Calculations on the (010) surface of Ca3PdCu (space group P21/m) (4.2 Å film) with PBEsol yield a calculated band gap of 0.00 eV.